With rev-vdW-DF2//r2SCAN+rVV10, we obtain for AlMe2(OiPr) adsorbed on β-Si3N4(0001) with 6.0 F and 6.0 NH per nm² (coverage 0.67 per nm², reacted: split into AlC4H10OF (with F from the surface, on F) and CH3 (on Si), 1 Al-C bond opened) (remark: not checked against measurements; counts from the monomer, though the vapour can be largely dimers; other products may be lower) an E<sub>ads</sub> for reactive adsorption from the gas phase (negative if exothermic) of -1.21 eV.
Calculations on SF<sub>4</sub> adsorbed on Ru(0001)-(2×2)-O with 0.25 ML O in hcp hollows (coverage 0.99 per nm², reacted: split into SF3 (on Ru) and F (on Ru), 1 S-F bond opened) with rev-vdW-DF2 (remark: not checked against measurements; other products may be lower) yield an E<sub>ads</sub> for reactive adsorption from the gas phase (negative if exothermic) of -1.46 eV.
Calculations on adsorbed ClF<sub>3</sub> on a fluorinated wz-ZnO (10-10) surface carrying 11.9 F atoms per nm² (coverage 0.75 per nm², reacted: split into F2Cl (on O and Zn) and F (on Zn), 1 Cl-F bond opened) with HSE06-D3//r2SCAN+rVV10 (remark: not checked against measurements; the surface is metastable, as it has a lower form; other products may be lower) yield an E<sub>ads</sub> for reactive adsorption from the gas phase (negative if exothermic) of -1.24 eV.
With HSE06-D3//r2SCAN+rVV10, we obtain for trifluoroacetylacetone (enol) adsorbed on α-cristobalite SiO2(101) with 2.4 OSiMe3 and 2.4 OH per nm² (coverage 0.61 per nm², reacted: C6H8O2F3 (with CH3 from the surface, on Si), 1 O-H bond opened and 1 O-H bond formed) (remark: not checked against measurements; one of several forms of this termination; other products may be lower) an E<sub>ads</sub> for reactive adsorption from the gas phase (negative if exothermic) of -1.50 eV.
Calculations on Si(100)-(2×1) with one NH<sub>2</sub> and one H on each dimer (NH<sub>2</sub> all on the same side of the row) and adsorbed Cl<sub>2</sub> (coverage 0.85 per nm², reacted: split into Cl (on Si) and Cl (unbound), 1 Cl-Cl bond opened) with HSE06-D3//r2SCAN+rVV10 (remark: not checked against measurements; other products may be lower) yield an E<sub>ads</sub> for reactive adsorption from the gas phase (negative if exothermic) of -3.85 eV.
Calculations on RuO<sub>4</sub>/Mo(110), clean surface (coverage 0.89 per nm², reacted: split into RuO (on Mo) and 3 × O (on Mo), 3 Ru-O bonds opened) with r2SCAN+rVV10 (remark: this method missed its lab check; other products may be lower) yield an E<sub>ads</sub> for reactive adsorption from the gas phase (negative if exothermic) of -13.07 eV.
With r2SCAN+rVV10, we obtain for H2O adsorbed on bare tetragonal SrTiO3(001), SrO-ended (coverage 0.83 per nm², reacted: split into OH (on Sr) and H (on O), 1 O-H bond opened) (remark: the real surface's reconstruction is left out; other products may be lower) an E<sub>ads</sub> for reactive adsorption from the gas phase (negative if exothermic) of -1.47 eV.
With r2SCAN+rVV10, we obtain for HBr on fluorinated monoclinic HfO<sub>2</sub>(001) with F_br at 7.6 nm⁻² (coverage 0.95 per nm², reacted: split into Br (on Hf) and H (on O), 1 Br-H bond opened) (remark: not checked against measurements; one of several forms of this termination; the surface is metastable, as it has a lower form; other products may be lower) an E<sub>ads</sub> for reactive adsorption from the gas phase (negative if exothermic) of -1.44 eV.